Calculations on HfZrTaCu (I4/mmm) with rev-vdW-DF2 yield a theoretical energy gap of 0.00 eV.
With HSE, we obtain for ScCu$_4$ZnAl$_2$ (P4/mmm) (using the TiCu$_4$ZnAl$_2$ cell parameters) a theoretical energy gap of 0.00 eV.
With HSE12s, we obtain for Ta$_2$V$_3$ (Fmmm) (pressure: 12 GPa) a theoretical energy gap of 0.00 eV.
Calculations on Mg2HgZn2O5 (R3m) with PBEsol+D3(BJ) (remark: doubtful: the gap is so narrow that the bands may be crossed or inverted) yield a theoretical energy gap of 0.06 eV.
With GGA-PBEsol, we obtain for BaZnSi (P6$_3$/mmc) a theoretical energy gap of 0.00 eV.
As measured, In0.25Ga0.75As (alloy, F-43m) has a band gap of 1.18 eV (film, strained on GaAs, optical measurement). With revPBE0, we obtain for ordered In$_{0.25}$Ga$_{0.75}$As (Pm) (using the InGa$_3$P$_4$ cell parameters) a theoretical energy gap of 2.13 eV.
With LDA, we obtain for BaMg$_2$Ag$_4$ (I4/mmm) a theoretical energy gap of 0.00 eV.
With PBE0, we obtain for Al$_3$AsSb$_2$ (Imm2) (pressure: 6 GPa) a theoretical energy gap of 2.22 eV.
With GGA-PBEsol, we obtain for Rh$_7$Pt (Fm$\bar{3}$m) a theoretical energy gap of 0.00 eV.
Calculations on Au3In (Pmmn) (at 9 GPa) with rMS-RPBEl yield a theoretical energy gap of 0.00 eV.
Calculations on BeCN$_2$ (I$\bar{4}$m2) (uniaxially strained by +2% along [001], zero transverse strain) with HSE yield a theoretical energy gap of 4.97 eV.
With HISS+SOC, we obtain for HfCuSiP (P4/nmm) a theoretical energy gap of 0.00 eV.
Calculations on Cd$_2$HgS$_2$Se (Imm2) with GGA-PBEsol yield a theoretical energy gap of 0.21 eV.
Calculations on NaAgO$_2$ (C2/m) with HSE yield a theoretical energy gap of 2.34 eV.
Experimentally, unstrained CrCo2Al (L2_1, Fm-3m) has a band gap of 0 eV (metallic, no gap). With PBEsol+DMFT, we obtain for full-Heusler CrCo$_2$Al (+2% (001) biaxial strain) a theoretical energy gap of 0.00 eV.
Calculations on KMg$_2$Cd$_2$Sb$_3$ (R$\bar{3}$m) with LDA yield a theoretical energy gap of 0.20 eV.
With evGW@r²SCAN, we obtain for K$_2$HgPbO$_4$ (P2/m) a theoretical energy gap of 1.53 eV.
In experiments on AgCd2GaS4 (orthorhombic), the optical gap is 2.15 eV (300 K, n-type). With LDA (VWN), we obtain for AgCd$_2$GaS$_4$ (I$\bar{4}$2m) a theoretical energy gap of 0.75 eV.
In the lab, MoO3 (Pnma) shows an optical gap of 3.05 eV (approximate). Calculations on molybdenum trioxide (P6$_3$) with LDA yield a theoretical energy gap of 1.99 eV.
With evGW@r²SCAN, we obtain for YCuSnSe$_2$S (Cc) (-1.2% (100) biaxial strain) a theoretical energy gap of 2.00 eV.
Calculations on TeS2 (C2) (+3.6% biaxial strain in the (100) plane, other dimensions held) with OFR2 yield a theoretical energy gap of 1.03 eV.
With HSE, we obtain for LiGeN (P63mc) a theoretical energy gap of 2.24 eV.
With GGA-PBEsol, we obtain for RuIn$_3$ (P4$_2$/mnm) (+1.6% uniaxial deformation along [110]) a theoretical energy gap of 0.15 eV.
Calculations on CoFeO$_3$ (R3c) with rVV10 yield a theoretical energy gap of 0.16 eV.
With DD-RSH-CAM, we obtain for SrCoO$_6$Br (P312) a theoretical energy gap of 4.69 eV.
Calculations on VNb (Cmmm) with MS-B86bl yield a theoretical energy gap of 0.00 eV.
Calculations on LaScO$_4$ (Cm) with r²SCAN+D3(BJ) yield a theoretical energy gap of 3.87 eV.
Calculations on Sc2InAlN4 (R3m) with HSE yield a theoretical energy gap of 2.07 eV.
With evGW0@r²SCAN, we obtain for ZrRu$_2$Si (Fm$\bar{3}$m) (uniaxially strained by -3% along [001], zero transverse strain) a theoretical energy gap of 0.43 eV.
Calculations on CuAgV2O6 (R3) with GGA-PBEsol yield a theoretical energy gap of 0.84 eV.
Calculations on Al$_4$N$_3$P (Pm) ((001) biaxial strain, ε$_∥$ = +3%, ε$_⊥$ = 0) with HSE yield a theoretical energy gap of 1.39 eV.
With PBEsol+D3(BJ), we obtain for Al$_6$C$_3$TeS$_2$ (C2) a theoretical energy gap of 0.00 eV.